Calculated properties

Compound & Symmetry & System & Theory & Remark & Lowest optical phonon at the zone centre (negative if imaginary) [cm⁻¹] \\
\hline
Pb3Sn3Se2Te4 & C2/m & -1.5% biaxial strain in the (010) plane & DFT (PBEsol) & doubtful: differences from other cells or methods may come from unequal k-meshes, smearings or other settings & 16.93 \\
Hf$_4$RhZn & P4/mmm, no. 123 & +2% isotropic strain within the (001) plane & DFT (r2SCAN) & - & 59.04 \\